Computed values

Sc3Pd4 (14-50) (space group R-3) by RPBE (remark: on (14−50), C next to Pd, O to Sc, at a higher saddle than the lowest, with the bond at 1.64 Å) → CO2 dissociation TS energy (RPBE) -0.97 eV
Nb2PdTe6 (space group C2/m) by vdW-DF3-opt2 → density 7.33 g/cm^3, signed distance to the hull of all other phases (positive above) 22 meV/atom, D(EF) 0.24 per eV per atom
Ruddlesden-Popper Sr3Cr2O7 by DFT-r2SCAN → atomic volume 12 Å^3/atom
K2ZnGeTe4 (301) (space group I-42m) by r²SCAN+rVV10 → surface formation energy 0.4 J/m²
CuPN2 (space group I-42d) by r²SCAN+rVV10 → atomic volume 10 Å^3/atom
Ba2La2O5 (space group Pnma) by DFT-HSE06 → enthalpy of formation -3.0 eV atom⁻¹
Bi8S3 (space group R-3m) by r²SCAN+rVV10 → shear modulus of elasticity 19 GPa, tensile modulus 48 GPa
BaPtSn (space group Pnma) by DFT-r2SCAN → density 9.46 g/cm^3, signed distance to the hull of all other phases (positive above) 101 meV/atom, E_coh per atom 4.52 eV atom⁻¹, D(EF) 0.31 per eV per atom
Mg2Ag5Cd (space group C2/m) by r²SCAN+rVV10 → shear modulus of elasticity 29 GPa, tensile modulus 79 GPa
DyCu4Ag (110) (space group F-43m), slab: large by DFT-r2SCAN → r²SCAN adsorption energy of F -2.178 eV
BaW2O6(TeO3) (space group Pnma), gap: HSE06 by the Bethe-Salpeter equation (on r²SCAN's bands, from HSE06's gap) → first optically allowed excitonic transition energy (using the HSE06 bandgap) 3.78 eV
Tb2CBr2 (space group R-3m) by r²SCAN+D4 → energy cost of exfoliation per unit area (ΔE_exf) 11.3 meV/Å^2, non-dispersion part of the exfoliation energy 2.66 meV/Å^2
Ca8Ta11PO38 (space group P2) by r²SCANh → calculated band-gap energy 4.1 eV
Cu2HgGeTe2S2 (space group Fmm2) by DFT-r2SCAN → enthalpy of formation -0.2 eV atom⁻¹
ZnIn4P4S (space group R3m), Al in an interstitial position (Al(i)) by the study of a defect in HSE06 (with r²SCAN's lattice and size correction) → HSE06 energy separation between the deepest defect level and the nearest band edge 0.42 eV
calcium-ferrite-type CaCo2O4 (302), no spin by DFT-r2SCAN → surface formation energy 2.1 J/m²
Nb4Ru (space group C2/m), (20-1) surface by DFT-r2SCAN → surface formation energy 2.6 J/m²
CaHf4N5 (001) (space group I4/m) by DFT-r2SCAN → vacuum work function 1.8 eV
Ag16Sn7TcSe16S8 (space group Pm) by r²SCAN+rVV10 → shear modulus of elasticity 10 GPa, tensile modulus 29 GPa
La16FeCu15Sb32 (space group I-42m) by r²SCAN+rVV10 → atomic volume 25 Å^3/atom
Ta4W (space group I4/m), (100) surface by DFT-r2SCAN → surface formation energy 2.9 J/m²
Ba3Nb5O15 (space group P4/mbm), neutral O vacancy by DFT-r2SCAN → vacancy-induced change in total magnetic moment 0.00 Bohr magnetons
Ca2NiGe2 (space group C2/m) by DFT-r2SCAN → density 4.58 g/cm^3, signed distance to the hull of all other phases (positive above) 16 meV/atom, E_coh per atom 3.95 eV atom⁻¹, D(EF) 0.44 per eV per atom
ordered Mg0.25Hg0.75Te (space group P-43m), Te-on-Hg antisite defect (Te(Hg)) by the study of a defect in DD-RSH-CAM (in r²SCAN+rVV10's lattice) → donor level below the CBM (DD-RSH-CAM) 0.56 eV, DD-RSH-CAM energy separation between the deepest defect level and the nearer of the VBM and CBM 0.43 eV